Within GGA-PBEsol, Hf2Ta3N4 in P-3m1 is found to have a density of states within about 0.2 eV of the Fermi level of 0.306 states/eV per atom.
MoPt2-type VPt2 was studied in GGA-PBEsol, where its density of states within about 0.2 eV of the Fermi level equals 0.682 states/eV per atom, its mean Fermi velocity equals 4.666 10⁵ m/s, its shear modulus (Hill average) equals 133.7 GPa, its Young's modulus (Hill average) equals 345.9 GPa, its Poisson's ratio (Hill average) equals 0.293 and its longitudinal speed of sound in a polycrystal equals 5.151 km/s.
L12 Sc3In was studied in HSEsol, where its density of states within about 0.2 eV of the Fermi level equals 1.382 states/eV per atom, its mean Fermi velocity equals 2.678 10⁵ m/s, its shear modulus (Hill average) equals 29.54 GPa, its Young's modulus (Hill average) equals 77.61 GPa, its elastic constant C11 equals 93.45 GPa and its elastic constant C12 equals 57.29 GPa.
Ag5Al4 intermetallic in Immm was studied in r²SCAN, where its density of states within about 0.2 eV of the Fermi level equals 0.336 states/eV per atom.
Pt2AuSn4 intermetallic in R-3m (+1% (0001) biaxial strain) was studied in GGA-PBEsol, where its density of states within about 0.2 eV of the Fermi level equals 0.324 states/eV per atom, its energy relative to the unstrained cell equals 2.298 meV/atom and its mean in-plane stress, positive in tension equals 1.835 GPa.
manganese chromium germanide (Mn3Cr3Ge2) in R32 was studied in LDA, where its density of states within about 0.2 eV of the Fermi level equals 1.071 states/eV per atom.
Within LDA, delta-titanium(II) hydride in Fm-3m (uniaxial strain ∥ [110]: +2%, transverse dimensions constant) is found to have a density of states within about 0.2 eV of the Fermi level of 0.547 states/eV per atom, a mean Fermi velocity of 1.962 10⁵ m/s, an energy relative to the unstrained cell of 0.414 meV/atom and a uniaxial stress, positive in tension of 2.950 GPa.
Mn2Fe5Pd3 intermetallic in P2/m was studied in GGA-PBEsol (remark: doubtful), where its density of states within about 0.2 eV of the Fermi level equals 0.919 states/eV per atom, its spin polarisation near the Fermi level equals -2.44 % and its largest spin moment on one atom equals 2.852 μB.
NbRu intermetallic in P4/nmm was studied in GGA-PBEsol, where its density of states within about 0.2 eV of the Fermi level equals 1.039 states/eV per atom, its shear modulus (Hill average) equals 76.30 GPa, its Young's modulus (Hill average) equals 206.2 GPa, its elastic constant C11 equals 325.0 GPa, its elastic constant C12 equals 204.5 GPa and its elastic constant C13 equals 175.7 GPa.
Within r2SCAN+SOC, TaAsSe in Immm is found to have a density of states within about 0.2 eV of the Fermi level of 0.459 states/eV per atom.
Within r²SCAN, BaPtCdGa2 intermetallic in I-4m2 (in the BaPtZnGa2 lattice) is found to have a density of states within about 0.2 eV of the Fermi level of 0.625 states/eV per atom.
NbO (niobium(II) oxide) in P4/nmm was studied in HSE, where its density of states within about 0.2 eV of the Fermi level equals 0.501 states/eV per atom and its mean Fermi velocity equals 5.122 10⁵ m/s.
TiMoAs2 in Pmc21 (+2% uniaxial strain along [001]) was studied in TPSS, where its density of states within about 0.2 eV of the Fermi level equals 0.462 states/eV per atom.
Within HSE, Mo5Pt4Mn intermetallic in P4/mmm (remark: doubtful) is found to have a density of states within about 0.2 eV of the Fermi level of 0.623 states/eV per atom.
iron silicide (Fe5Si) in P-3m1 (-0.5% (0001) biaxial strain) was studied in WC, where its density of states within about 0.2 eV of the Fermi level equals 0.764 states/eV per atom, its spin polarisation near the Fermi level equals -16.81 %, its largest spin moment on one atom equals 2.359 μB, its energy relative to the unstrained cell equals 0.913 meV/atom and its mean in-plane stress, positive in tension equals -2.362 GPa.
MgIr8 intermetallic in I4/mmm was studied in GGA-PBEsol, where its density of states within about 0.2 eV of the Fermi level equals 0.976 states/eV per atom.
Within r2SCAN-L, Zr6CuBi2 intermetallic in P-62m is found to have a density of states within about 0.2 eV of the Fermi level of 0.805 states/eV per atom.
Ru2CuAl6 intermetallic in C2/m was studied in r²SCAN, where its density of states within about 0.2 eV of the Fermi level equals 0.188 states/eV per atom.
Within LDA (VWN), AuZn2 intermetallic in Immm is found to have a density of states within about 0.2 eV of the Fermi level of 0.256 states/eV per atom and a mean Fermi velocity of 11.96 10⁵ m/s.
Within GGA-PBEsol, potassium ruthenium bismuth oxide (KRuBi2O6) in R3 (-1.2% (0001) biaxial strain) is found to have a density of states within about 0.2 eV of the Fermi level of 0.496 states/eV per atom, a spin polarisation near the Fermi level of -37.87 %, a largest spin moment on one atom of 0.816 μB, an energy relative to the unstrained cell of 2.462 meV/atom and a mean in-plane stress, positive in tension of -2.123 GPa.
Within r2SCAN+SOC, CrB-type manganese monoboride is found to have a density of states within about 0.2 eV of the Fermi level of 0.294 states/eV per atom, a largest spin moment on one atom of 2.183 μB and a largest orbital moment on one atom, in size of 0.015 μB.
CrB2 (chromium diboride) in R-3m was studied in LDA (VWN), where its density of states within about 0.2 eV of the Fermi level equals 0.416 states/eV per atom.
Within LAK, strontium nickel palladium silicide (SrNiPdSi) in P-6m2 is found to have a density of states within about 0.2 eV of the Fermi level of 0.525 states/eV per atom.
Within MS1, Ba2PdLi3Ga4 intermetallic in P-4m2 is found to have a density of states within about 0.2 eV of the Fermi level of 0.631 states/eV per atom.